DFT (PBE) gives the (110) surface plane of vanadium hafnium silicide (V2HfSi) in Fm-3m (8.6 Å slab) (remark: doubtful: it includes the strain energy of another functional's geometry) a surface energy σ of 1.58 J m-2.

DFT (PBEsol) gives the (10-10) surface of Co2AlSi2 in P-3m1 (10.2 Å film) (remark: doubtful: it includes the strain energy of another functional's geometry) a surface energy σ of 2.54 J m-2.

DFT (PBEsol) gives a (001)-oriented Pt2Mo-type Ni2V surface in Immm (3.8 Å slab) a surface energy σ of 3.10 J m-2.

DFT (PBE) gives the (110) surface plane of Ir-Ni-Cu-Al compound IrNiCuAl3 in P4mm (6.3 Å slab) a surface energy σ of 1.47 J m-2.